Calculated properties

* AuLi$_{4}$Cl$_{3}$ (space group Pm$\bar{3}$m): EV93 (remark: doubtful) electron effective mass m* 0.51 m0
* ZnSr$_{2}$Te$_{2}$F$_{2}$ (space group P$\bar{4}$m2): TM electron effective mass m* 0.26 m0
* Cs3TaS2Po2 (space group Fmm2): mBEEF electron effective mass m* 1.01 m0
* Bi$_{2}$SrLi$_{4}$ (space group R$\bar{3}$m): DFT (r2SCAN) electron effective mass m* 0.35 m0
* Al2IBr (space group C2/m): rVV10 (remark: doubtful: the gap is so narrow that the bands may be inverted) electron effective mass m* 0.48 m0
* LiAgSe (space group Cmme): rSCAN (remark: doubtful) electron effective mass m* 0.32 m0
* Zn$_{3}$Mg$_{3}$S$_{2}$Te$_{4}$ (space group P3m1): HISS electron effective mass m* 0.26 m0
* ZnInTlSiTe$_{4}$ (space group I222): BEEF-vdW electron effective mass m* 0.43 m0
* wolframite-type TaGaO$_{4}$: MN15-L electron effective mass m* 0.91 m0
* AlSr$_{2}$GeP (space group P2$_{1}$/m): hybrid DFT (HSE06) electron effective mass m* 0.38 m0
* Rb2ZnCl4 (space group I4/mmm): DFT (r2SCAN) electron effective mass m* 0.53 m0
* LuLa$_{3}$S$_{4}$TeSe (space group P1): DFT (PBEsol) electron effective mass m* 0.61 m0
* MgRbAs$_{3}$O$_{6}$ (space group R3): DFT (r2SCAN) electron effective mass m* 0.96 m0
* GaB2AlN3As (space group Pm): hybrid DFT (HSE06) electron effective mass m* 0.29 m0
* YLa$_{3}$Se$_{6}$ (space group P3m1): DFT (PBEsol) (remark: doubtful) electron effective mass m* 0.65 m0
* B4AsP3 (space group P63mc): DFT-LDA electron effective mass m* 0.30 m0